Simulation summary

Formula, Functional, Memory window [V], Log10 of the retention time in s, Log10 of the erase time in s
Sn–V_O–Sr complex (threefold O site) in 5-nm-thick HfO2 on 2.6-nm-thick SiO2, HSE06 defect levels and relaxation energies in a Poisson and trap-rate device model, 4.37, 6.50, -0.699